Calculated properties

compound & system & functional & spin density integrated over the atom's Voronoi cell [electrons] \\
\hline
4H-SiC & point defect Ag$_\text{Si}$, 4H polytype, charge -2, spin 1/2, on the hexagonal site of Si, about C1 symmetry, nucleus: C with 4 Si at 1.87 to 1.90 Å, 2.91 Å from the atom with the most spin & r2SCAN on HSE06 geometries & 0.050 \\